{"compound": "dissociation of adsorbed MoO2Br2 into adsorbed MoO2Br and Br on Si-precovered Mo(110) (10.7 Si atoms per nm²)", "system": "1.12 nm² surface supercell", "method": "RPBE//rev-vdW-DF2", "remark": "an adsorbed state may be short-lived; no saddle, as the path falls straight to the products; the top lies below the separated reactants or products", "maximum energy along the proposed reaction path, relative to the adsorbed reactant [eV]": -0.19}
{"compound": "surface reaction Ru(PF2)2(PF3)_ads → Ru(PF2)2_ads + PF3_ads over Ru(0001)", "method": "harmonic transition-state theory on RPBE//rev-vdW-DF2", "300 °C reverse rate constant per site at unit coverages, log10(k/s⁻¹)": 7.9}
{"compound": "a-InGaZnO (In:Ga:Zn = 1:2:1)", "system": "O atom (neighbours Ga at 1.82 Å (which has 3 O), Zn at 1.88 Å (4 O), Zn at 2.06 Å (4 O); 3.15 Å from the defect) at an O vacancy (charge +1; the missing O was bonded to 1 In, 2 Ga and 1 Zn; nearest metals Ga at 1.9 Å, Zn at 2.0 Å, In at 2.3 Å, Ga at 2.5 Å and Ga at 3.1 Å)", "method": "LAK on r2SCAN geometries", "remark": "a learned potential made the glass; this form is never the stable one in HSE06", "s contribution to the local spin moment in the PAW sphere [electrons]": 0.003, "p-electron spin moment of the atom within its PAW sphere [electrons]": 0.060}
{"compound": "bare W(110)", "system": "(cyclopentadienyl)tris(dimethylamido)hafnium adsorbed on a full inhibitor layer of 1-hexyne (bound by BuCCH → C6H9* + ½ H2; 5.4 per nm²), less one molecule per cell,, 1.48 nm² cell", "method": "r2SCAN+rVV10", "shortest intermolecular H···H contact (molecule to inhibitor) [Å]": 2.20, "vertical distance of the precursor's Hf above the undisturbed layer's highest heavy atom [Å]": 2.9, "net QTAIM (Bader) charge of the adsorbed species [e]": 0.02}
{"compound": "Rh(C2H4) adsorbed on Al/Rh-terminated RhAl(110)", "method": "rev-vdW-DF2", "Bader charge on the adsorbate (net) [e]": -0.85, "work function shift on adsorption at 1 adsorbate per 1.01 nm² [eV]": -0.44, "highest-frequency harmonic mode of the adsorbate [cm⁻¹]": 3108}
{"compound": "3C-silicon carbide", "space_group": "F-43m", "system": "B_i defect, defect charge of +3", "method": "DFT-r2SCAN", "B-C bond length (4 nearest C atoms) [Å]": 1.74, "harmonic boron–carbon stretch constant for the 4 closest carbon atoms [eV/Å²]": 1.8, "B-Si bond length (6 nearest Si atoms) [Å]": 2.31, "harmonic boron–silicon stretch constant for the 6 closest silicon atoms [eV/Å²]": 5.4}
{"compound": "bare copper(111)", "system": "reaction [C2H3O2]* + Hf(NMe2)4 → NMe2* + [C2H3O2]Hf(NMe2)3* (Hf(NMe2)4 = tetrakis(dimethylamido)hafnium) at a full inhibitor layer of acetic acid (bound by AcOH → C2H3O2* + ½ H2; 6.7 per nm²), 1.48 nm² surface unit cell", "method": "r2SCAN+rVV10", "remark": "not checked against measurements; a lower path may exist; from a constrained structure, not a true saddle", "ETS relative to the separated reactants [eV]": 2.17, "activation barrier from the adsorbed state [eV]": 2.75}
{"compound": "low-density amorphous InGaZnO4 (mass density 5.53 g/cm³) containing an H_i defect", "system": "site-averaged value", "method": "HISS + transition-state theory with r2SCAN prefactors", "remark": "a learned potential made the glass; not checked against measurements", "common logarithm of the proton jump frequency in s⁻¹ from one O to another over the lowest barrier, charge state +1, at 100 °C": 4.2, "common logarithm of the proton jump frequency in s⁻¹ from one O to another over the lowest barrier, charge state +1, at 250 °C": 6.6, "common logarithm of the proton jump frequency in s⁻¹ from one O to another over the lowest barrier, charge state +1, at 400 °C": 7.9}
{"compound": "gas-phase reaction MoCl5 + Si(OH)(OSiH3)3 → Mo(OH)Cl4 + SiCl(OSiH3)3", "system": "second reactant: a molecular model of a lone silanol; surface modeled: silica", "method": "ωB97M-V//ωB97X-D3(BJ)", "Eckart-barrier tunneling enhancement factor at the highest saddle point at 100 °C": 1, "Eckart-barrier tunneling enhancement factor at the highest saddle point at 200 °C": 1, "Eckart-barrier tunneling enhancement factor at the highest saddle point at 300 °C": 1, "Eckart-barrier tunneling enhancement factor at the highest saddle point at 400 °C": 1}
{"compound": "free-standing ZrO2 slab (parent phase: tetragonal P42/nmc, orientation: (110), cation layers: 6)", "system": "orientation given for a 3.6 × 3.6 × 5.2 Å bulk cell, each surface with 2 NH in place of 2 O per 26 Å²", "method": "HSE06 on r2SCAN+rVV10 geometries", "remark": "this method missed its lab check; it may have no barrier to the lower form; sensitive to the arrangement of H; only metastable; the k-mesh can miss a band edge", "ionisation potential from the bulk valence band maximum averaged over the two faces [eV]": 6.83}
{"compound": "hydroxylated (101) face of α-cristobalite SiO2 with 4.9 OH nm⁻² present as single silanols", "system": "band of the umbrella of CH3 bonded to C (one mode per cell) at the reacting site after the step O-H* + Si(nPr)Cl3 → O-Si(nPr)Cl2* + HCl, 1.6 nm² supercell", "method": "DFT-PBEsol", "remark": "not checked against measurements; the product may have lower forms", "per-cell infrared absorption intensity for light polarized normal to the surface [km/mol]": 1.8}
{"compound": "bare platinum(111)", "system": "reaction Hf(NMe2)4 → C8H23HfN4* + H* (by C-H scission; Hf(NMe2)4 = tetrakis(dimethylamido)hafnium), cell footprint 1.07 nm², gas pressure set to 10 Pa", "method": "transition-state theory on r2SCAN+rVV10", "remark": "this method missed its lab check on sticking probabilities; assumes that the H is carried off; its electronic state is in doubt", "base-10 logarithm of the per-site net rate in s⁻¹ at 150 °C, assuming no competing reactions": 4.1, "base-10 logarithm of the per-site net rate in s⁻¹ at 250 °C, assuming no competing reactions": 4.1, "base-10 logarithm of the per-site net rate in s⁻¹ at 350 °C, assuming no competing reactions": 4.0, "base-10 logarithm of the per-site net rate in s⁻¹ at 450 °C, assuming no competing reactions": 4.0}